Computed values

At the r2SCAN-D4//ωB97X-D3(BJ) level, the gas-phase ion-pair formation e⁻ + GaMe(OH)2 → Ga(OH)2⁻ + CH3⁺ + e⁻ (remark: not checked against measurements) shows a thermochemical threshold at 0 K of 11.18 eV.
According to ωB97M-V//ωB97X-D3(BJ), the electron-induced loss of a singly charged bromine cation from gas-phase SiHBrI₂ leaving neutral SiHI₂ and 2 free electrons (remark: not checked against measurements) has a thermochemical threshold at 0 K of 15.44 eV.
At the ωB97M-V//ωB97X-D3(BJ) level, the gas-phase ion-pair formation e⁻ + MgMe → Mg⁺ + CH3⁻ + e⁻ (remark: not checked against measurements) shows a thermochemical threshold at 0 K of 8.56 eV.
According to PBE0-D3(BJ)//ωB97X-D3(BJ), the gas-phase dissociative ionization e⁻ + GeH3(iPr) → GeH3⁺ + iPr + 2 e⁻ (remark: not checked against measurements) has a thermochemical threshold at 0 K of 10.90 eV.
According to CCSD(T)//ωB97X-D3(BJ), the gas-phase ion-pair formation e⁻ + Ru(NMe2) → Ru⁺ + NMe2⁻ + e⁻ (remark: not checked against measurements; an atom's spin-orbit lowering may be too small) has a thermochemical threshold at 0 K of 9.00 eV.
At the ωB97M-V//ωB97X-D3(BJ) level, the gas-phase ion-pair formation e⁻ + CrCl3 → CrCl2⁺ + Cl⁻ + e⁻ (remark: not checked against measurements) shows a thermochemical threshold at 0 K of 9.05 eV.
At the PBE0-D3(BJ)//ωB97X-D3(BJ) level, the electron-induced loss of a singly charged oxygen cation from gas-phase WO₃ leaving neutral WO₂ and 2 free electrons (remark: not checked against measurements) shows a thermochemical threshold at 0 K of 19.91 eV.
According to ωB97M-V//ωB97X-D3(BJ), the electron-induced loss of a singly charged hydrogen cation from gas-phase SiHCl₂I leaving neutral SiCl₂I and 2 free electrons (remark: not checked against measurements) has a thermochemical threshold at 0 K of 17.24 eV.
According to r2SCAN-D4//ωB97X-D3(BJ), the gas-phase dissociative ionization e⁻ + CuH(dmap) → Cu(dmap)⁺ + H + 2 e⁻ (dmap: 1-dimethylamino-2-propoxo) (remark: not checked against measurements) has a thermochemical threshold at 0 K of 9.33 eV.
According to PBE0-D3(BJ)//ωB97X-D3(BJ), the gas-phase dissociative ionization e⁻ + C5F10O → CF3CFC(O)CF3⁺ (rearranged) + CF3 + 2 e⁻ (parent molecule: perfluoro(3-methyl-2-butanone)) has a thermochemical threshold at 0 K of 13.19 eV.
At the CCSD(T)//ωB97X-D3(BJ) level, the gas-phase dissociative ionization e⁻ + Si(O)Me → SiO + CH3⁺ + 2 e⁻ (remark: not checked against measurements) shows a thermochemical threshold at 0 K of 10.68 eV.
According to ωB97M-V//ωB97X-D3(BJ), the gas-phase dissociative ionization e⁻ + WCl5(NEtMe) → WCl5⁺ + NEtMe + 2 e⁻ (remark: not checked against measurements) has a thermochemical threshold at 0 K of 10.75 eV.